DFT results

Calculations on a Si atom (in a molecule with no bond to the surface; bonded to 3 H and N) of intact adsorbed SiH3(NEt2) on silanol-terminated SiO₂ (α-cristobalite, (101) face) with 4.9 single ≡Si–OH sites per nm² (coverage 0.61 per nm²) with r2SCAN ΔSCF on r2SCAN+rVV10 geometries (remark: its lab check passed, but had no case like this) yield a Si 2p3/2 core-level binding energy (CLBE, from the surface's pre-adsorption vacuum level, aligned to one measured peak) of 106.82 eV, a Si 2p3/2 core-level shift with respect to the substrate line of -1.82 eV, an initial-state component of the Si 2p3/2 binding energy shift with respect to the substrate line of -1.59 eV and a final-state contribution to the Si 2p3/2 core-level shift relative to the substrate peak of -0.23 eV.
With HSE06 ΔSCF on r2SCAN+rVV10 geometries, we obtain for a Si atom (in Cl3Si; bonded to 3 Cl, and to O of the surface) of reacted SiCl4 (split into Cl3Si (on O) and Cl (on Hf)) on amorphous HfO₂ surface at a coverage of 6.7 F atoms per nm² (coverage 0.84 per nm²) (remark: its lab check passed, but had no case like this; one small patch, and a learned potential made the glass; the surface is metastable, as it has a lower form; other products may be lower) a Si 2p3/2 core-level binding energy (CLBE, from the surface's pre-adsorption vacuum level, aligned to one measured peak) of 109.10 eV.